DFT results

With DFT (r2SCAN), we obtain for Ta2NbMn3 in P4/mmm, tetragonal a 5d orbital population per Ta atom (occupied states) of 4.0, a barycentre of the filled part of the Ta 5d band referenced to the Fermi energy of -2.84 eV, a 4d orbital population per Nb atom (occupied states) of 4.3, a barycentre of the filled part of the Nb 4d band referenced to the Fermi energy of -2.77 eV, a 3d orbital population per Mn atom (occupied states) of 6.0 and a barycentre of the filled part of the Mn 3d band referenced to the Fermi energy of -1.90 eV.
With DFT (r2SCAN), we obtain for MgHf3Fe8 in R3m a ħω_p of 2.76 eV, an rms Fermi velocity ⟨v_F²⟩^(1/2) of 2.59 ×10⁵ m/s, a ρλ of 20.8 ×10⁻¹⁶ Ω m², a minimum unscreened plasma frequency of 2.33 eV, a Drude plasma energy (maximum over directions) of 2.95 eV and a ρλ product along the best axis of 18.6 ×10⁻¹⁶ Ω m².
Calculations on TaPt8Ga2 in C2/m with DFT (r2SCAN) yield a density of states at the Fermi level with spin-orbit coupling of 0.67 per eV per atom.
Calculations on Sc4MnZn3 in P4/mmm with DFT (r2SCAN) yield a reflectance (λ = 450 nm) of 44 %, a reflectance (λ = 550 nm) of 43 %, a reflectance (λ = 633 nm) of 46 % and a reflectance (λ = 650 nm) of 46 %.
With r2SCAN+U+rVV10, we obtain for Cs5FeO4 in P21/c, monoclinic a C11 of 52.4 GPa, a C12 of 22.4 GPa, a C13 of 20.9 GPa, a C22 of 42.4 GPa, a C23 of 17.4 GPa and a C33 of 39.7 GPa.
With r2SCAN + SOC, we obtain for Pb2TeO5 in C2/c, monoclinic a valence-band spin splitting Δv of 0.00 meV, a valence-band spin-splitting coefficient α of 0.00 eV Å, a spin splitting of the conduction band of 0.00 meV and a k-linear conduction-band spin-splitting coefficient of 0.00 eV Å.
Calculations on Cs2CaZnF6 in P-3m1 with DFT (r2SCAN) yield an electron effective mass m* of 0.53 m0.
With DFT (r2SCAN), we obtain for LaPt2CuZn in I-4m2, tetragonal a principal EFG component Vzz at the La site of 9.06 ×10²¹ V/m², an EFG asymmetry (La) of 0.00, a La quadrupolar coupling constant CQ (absolute value) of 45.1 MHz, a highest nuclear quadrupole resonance frequency of lanthanum of 9.67 MHz, a principal EFG component Vzz at the Cu site of -0.34 ×10²¹ V/m² and an EFG asymmetry (Cu) of 0.00.
With DFT (r2SCAN), we obtain for Pd8Au in I4/mmm, tetragonal an imaginary part of the dielectric constant due to interband transitions at 3 eV of 9.5 and an imaginary part of the dielectric constant due to interband transitions at 5 eV of 4.9.
With DFT (r2SCAN), we obtain for AgP3O9 in C2221, orthorhombic a C11 of 96.3 GPa, a C12 of 58.3 GPa, a C13 of 19.1 GPa, a C22 of 116 GPa, a C23 of 19.2 GPa and a C33 of 134 GPa.
Calculations on YPd2O4 in I41/a, tetragonal with DFT (r2SCAN) yield an unscreened intraband plasma energy of 2.75 eV, a minimum unscreened plasma energy over polarizations of 0.31 eV, an absorptance averaged over the solar spectrum in the opaque limit of 70 %, a luminous transmittance T_lum for a 10 nm thin film of 80 %, a spectral width of the indefinite-permittivity range of 0.80 eV and an interband ε2 averaged over 800–2500 nm of 3.2.
Calculations on Co5In in Cmmm, orthorhombic with DFT (r2SCAN) yield a spectral width of the indefinite-permittivity range of 0.00 eV and an interband ε2 averaged over 800–2500 nm of 28.
With DFT (r2SCAN), we obtain for TaCrMn in Imma, orthorhombic a resistivity–mean free path product along the worst axis of 15.9 ×10⁻¹⁶ Ω m².
Calculations on CaCuF4 in Cmc21 with DFT (r2SCAN) yield a computed band gap Eg of 1.4 eV.
With DFT (r2SCAN), we obtain for Ag4AuZn4 in I4/mmm, tetragonal an interband ε2 averaged over 800–2500 nm of 26.
With r2SCAN+rVV10, we obtain for La4Cu3Bi8 in P-4m2 an imaginary part of the dielectric constant due to interband transitions at 0.5 eV of 51, an imaginary part of the dielectric constant due to interband transitions at 0.75 eV of 27, an imaginary part of the dielectric constant due to interband transitions at 1 eV of 15, an imaginary part of the dielectric constant due to interband transitions at 1.25 eV of 11, an imaginary part of the dielectric constant due to interband transitions at 1.5 eV of 9.5 and an imaginary part of the dielectric constant due to interband transitions at 2 eV of 14.
Calculations on In2Sn2S3 in C2/c, monoclinic with r2SCAN+rVV10 yield a first-neighbor distance r(Sn–S) of 2.62 Å and a first-neighbor distance r(In–S) of 2.69 Å.
With hybrid DFT (HSE06), we obtain for ScHf4N5 in I4/m, tetragonal a computed band gap Eg of 0.0 eV.
Calculations on Ga2TeSeS in Cc with r2SCAN+rVV10 yield a first-neighbor distance r(Ga–S) of 2.34 Å, a first-neighbor distance r(Ga–Se) of 2.44 Å and a first-neighbor distance r(Ga–Te) of 2.53 Å.
With DFT (r2SCAN), we obtain for TiMnC in P-62m, hexagonal a λ_dip (reflectance) of 700 nm and a reflectance at the local minimum of the reflection spectrum of 51 %.
Calculations on ordered AgGa0.75Al0.25 in C2/m, monoclinic with DFT (r2SCAN) yield a Bader volume averaged over Ag sites of 18.3 Å^3, a Bader volume averaged over Ga sites of 16.5 Å^3 and a Bader volume averaged over Al sites of 12.4 Å^3.
Calculations on Ta6MnRu in I4/mmm, tetragonal with DFT (r2SCAN) yield a resistivity–mean free path product along the worst axis of 20.1 ×10⁻¹⁶ Ω m².
With DFT (r2SCAN), we obtain for BaLa2CdO5 in I4/mcm a principal EFG component Vzz at the Ba site of -7.23 ×10²¹ V/m², an EFG asymmetry (Ba) of 0.00, a Ba quadrupolar coupling constant CQ (absolute value) of 41.3 MHz, a highest nuclear quadrupole resonance frequency of barium of 20.6 MHz, a principal EFG component Vzz at the La site of -5.78 ×10²¹ V/m² and an EFG asymmetry (La) of 0.84.
Calculations on Y2RhIr3 in R-3m, rhombohedral with DFT (r2SCAN) yield a shear modulus μ of 85.5 GPa, a Young's modulus E of 225 GPa, a Poisson's ratio of 0.31, a crystal density of 13.4 g/cm^3, a bulk modulus (K) of 202 GPa and a universal anisotropy of 0.24.
With r2SCAN+rVV10, we obtain for Sr4P2O in Cmce, orthorhombic a Bader volume averaged over Sr sites of 19.7 Å^3, a Bader volume averaged over P sites of 44.3 Å^3 and a Bader volume averaged over O sites of 15.5 Å^3.
With r2SCAN+rVV10, we obtain for C18H18O6Zn in C2, monoclinic a C46 of 2.0 GPa.
Calculations on Y2PdCu3 in Fmmm with DFT (r2SCAN) yield a Bader volume averaged over Y sites of 15.6 Å^3, a Bader volume averaged over Pd sites of 24.6 Å^3 and a Bader volume averaged over Cu sites of 18.8 Å^3.
Calculations on BaMgIn in Pnma, orthorhombic with DFT (r2SCAN) yield a C11 of 57.9 GPa, a C12 of 14.9 GPa, a C13 of 20.9 GPa, a C22 of 54.9 GPa, a C23 of 19.5 GPa and a C33 of 29.6 GPa.
Calculations on YZrF7 in P21, monoclinic with DFT (r2SCAN) yield a bulk modulus B of 52 GPa.
With DFT (r2SCAN), we obtain for HfTa2N in P4/nmm a resistivity–mean free path product along the worst axis of 15.4 ×10⁻¹⁶ Ω m².
With DFT (r2SCAN), we obtain for BaRh2Sn in R-3m, rhombohedral a formation energy per atom of -0.5 eV atom⁻¹.
With DFT (r2SCAN), we obtain for VRuAs in F-43m, cubic a shear modulus μ of 62.6 GPa, a Young's modulus E of 170 GPa, a Poisson's ratio of 0.36, a crystal density of 7.93 g/cm^3, a bulk modulus (K) of 198 GPa and a universal anisotropy of 0.15.